## amorphous form of InGaZnO4, Ga atom (bonded to 4 O; 3.75 Å from the defect) at an O vacancy holding one H (charge -1; as H on metal; the missing O was bonded to 3 In and 1 Ga; nearest metals Ga at 2.0 Å, Ga at 2.2 Å, In at 2.3 Å, In at 2.3 Å and In at 2.9 Å)
DFT-r2SCAN results
remark: not checked against measurements; a learned potential made the glass; metals trap two of the electrons, and in HSE06 such forms are almost never as stable as charge +1; includes a lasting rearrangement of the glass; without the cell's charged background, about 0.2 eV higher per unit of positive charge; with the core hole its sign may differ
Ga 1s binding energy shift without final-state effects, relative to the Ga average in the defect-free film: 0.07 eV
Ga 1s binding energy shift in the initial-state approximation, relative to the same atom without the defect: 0.15 eV